Calculated properties

Compound  Symmetry  Case  Functional  Remark  Result
Ca6HfO8  Cmmm  (010) face  DFT-r2SCAN  -  surface energy 0.8 J/m2
Zr2CuSb3  P-4m2  -  DFT-r2SCAN  -  bulk modulus 98 GPa
BaV10O15  Cmce  -  r2SCAN+U  the magnetic order is undecided  net moment 0.0 μB/atom
KLiS  P4/nmm  -  HSEsol  -  volume 21 Å³/atom
Rh3Al4  Cmmm  -  DFT-r2SCAN  -  volume 15 Å³/atom
Ir4BeB3  I4/mcm  (100) face  DFT-PBEsol  -  surface energy 1.8 J/m2
CsLaRu4As4  P4/mmm  -  DFT-PBEsol  -  surface energy of the lowest termination of the easiest face 0.15 J/m²; work function of the lowest termination of the easiest face 1.78 eV
LuMo(PO4)3  R3c  (10-11) surface  DFT-r2SCAN  may be polar  surface energy 0.8 J/m2